DFT results

ordered GeTe0.5S0.5Se (P2_1) / r2SCAN+D3(BJ) (remark: doubtful: it includes the strain energy of another functional's geometry) / GeSSe–GeTeSe mixing energy (P21/c endmembers as reference): 11.04 meV atom⁻¹